| Formula | System | Method | Remark | Orders of magnitude by which uptake on Ru(0001) is faster than on SiOCH at 150 °C | Orders of magnitude by which uptake on Ru(0001) is faster than on SiOCH at 250 °C | Orders of magnitude by which uptake on Ru(0001) is faster than on SiOCH at 350 °C |
|---|---|---|---|---|---|---|
| bare Ru(0001) against SiOCH (modelled by methylated amorphous SiO2 with 2.8 Si-CH3 and 1.4 OH per nm²) | initial uptake of bis(ethylcyclopentadienyl)ruthenium after the inhibitor (dimethylamino)trimethylsilane (100 Pa; a full layer wherever it stays), precursor gas at 10 Pa | transition-state theory on rev-vdW-DF2//r2SCAN+rVV10 (no better than guessing on published processes) | this method missed its lab check on sticking probabilities; first steps on ideal surfaces, not a film's selectivity; one patch of a glass that a learned potential made; the slab may have a lower form; this approach missed its lab check on selectivity; uptake on Ru(0001) is rough | 22.1 | 16.6 | 13.2 |